Computed values

With r2SCAN, we obtain for Sr₂SeSO₂ (Cc) (remark: doubtful: it includes the strain energy of another functional's geometry) an energy relative to the R3m order of -15.26 meV/atom.

Calculations on ordered CdSe₀.₅Te₀.₅ (Ima2) with r2SCAN yield an energy relative to the R3m order of -2.343 meV/atom.

With vdW-DF2, we obtain for Zn₃Mg₄O₇ (R3̄m) (R3̄m ordering, 43% unlike pairs) (remark: doubtful: it includes the strain energy of another functional's geometry) an energy relative to the R3m order of -2.030 meV/atom.

Calculations on ordered In₀.₅Ga₀.₅N (P4̄m2) with vdW-DF-C09 (remark: doubtful: it includes the strain energy of another functional's geometry) yield an energy relative to the R3m order of -27.85 meV/atom.

With SevenNet-l3i5+D3(BJ) (machine-learned potential), we obtain for Al₂CO (P4̄m2) an energy relative to the R3m order of -142.0 meV/atom.

Calculations on CdRb₂SeSO₆ (R3̄m) (R3̄m ordering, 0% unlike pairs) with MACE-MPA-0+D3(BJ) (machine-learned potential) yield an energy relative to the R3m order of 0.495 meV/atom.

Calculations on Bi3Sb5 (Cm) (Cm order with 58% unlike pairs) with r2SCAN (remark: doubtful: it includes the strain energy of another functional's geometry) yield an energy relative to the R3m order of 5.182 meV/atom.

Calculations on Zn2SSe (Ima2) with Stillinger-Weber (force field) yield an energy relative to the R3m order of -0.715 meV/atom.

Calculations on SbAs (C2) with MACE-MPA-0 (machine-learned potential) (remark: doubtful: it relaxed to a cell whose proportions differ from the given one's by over 8%) yield an energy relative to the R3m order of 37.13 meV/atom.

Calculations on SnIn₃Au₂ (R3̄m) (R3̄m ordering, 25% unlike pairs) with r2SCAN+SOC (remark: doubtful: it includes the strain energy of another functional's geometry) yield an energy relative to the R3m order of 4.100 meV/atom.

With revPBE, we obtain for B2NP (Cm) (remark: doubtful: it includes the strain energy of another functional's geometry) an energy relative to the R3m order of -14.92 meV/atom.

With PBE, we obtain for SnPbSTe (Cm) (remark: doubtful: it includes the strain energy of another functional's geometry) an energy relative to the R3m order of -1.649 meV/atom.